Calculated properties

a free-standing (111) film of 5 cation layers cut from polar orthorhombic (Pca21) HfO2, polar axis c, 1×2 cell, with 1 × (F⁻ added on the positive face and O replaced by F on the negative face) per 90 Å² cell
functional: one-shot HSE06 on r²SCAN+rVV10 orbitals and geometries
remark: not checked against measurements; the k-mesh can miss a band edge
E_vac − E_CBM(bulk) at the positive polar face: 1.74 eV
electron affinity (EA) based on the bulk conduction band edge, on the face with negative polarisation charge: 2.45 eV

a free-standing (001) film of 6 cation layers cut from monoclinic (P21/c) ZrO2, with 1 × (3 O replaced by 2 N) on each face per 27 Å² cell
functional: HSE06 on r²SCAN+rVV10 geometries
remark: not checked against measurements; the k-mesh can miss a band edge
average bulk-based EA of the two surfaces: 3.40 eV

a free-standing (101) film of 8 cation layers cut from polar orthorhombic (Pca21) Hf0.5Zr0.5O2, polar axis c, Hf and Zr in alternate planes, with 1 × (O replaced by N on the positive face and O replaced by F on the negative face) per 37 Å² cell
functional: r²SCAN+rVV10
remark: not checked against measurements; the k-mesh can miss a band edge
E_vac − E_CBM(bulk) at the positive polar face: 2.31 eV
electron affinity (EA) based on the bulk conduction band edge, on the face with negative polarisation charge: 2.93 eV